Calculated properties

compound, case, method, remark, total spin population on the Hf atoms [electrons], total spin population on the O atoms [electrons], total spin population on the P atoms [electrons]
baddeleyite-type hafnium(IV) oxide, "phosphorus substituting for oxygen, charge 0, spin 1/2, on the O site with 3 Hf at a mean 2.08 Å, about C1 symmetry", HSE06, this charge is never the stable one, 0.09, 0.29, 0.62